Computed values

Q: What does PBEsol give for VFe3Mn2Ge2N2 in Fmm2, orthorhombic (remark: doubtful)?
A: The V–neighbour distance averaged over the 2 closest atoms is 1.955 Å.

Task: estimate the PBEsol result for ZnV2O6 in C2.
Answer: V–neighbour distance averaged over the 2 closest atoms 1.660 Å

Q: What does r²SCAN give for Sb2TaVO8 in Cm, monoclinic?
A: The V–neighbour distance averaged over the 2 closest atoms is 1.714 Å and the Ta–neighbour distance averaged over the 2 closest atoms is 1.879 Å.